Computed values

r²SCAN predicts that N2 Si1 Zn1 (P2_1/c) (under 5 GPa pressure) has a H − H(R3m) of -219.4 meV per atom.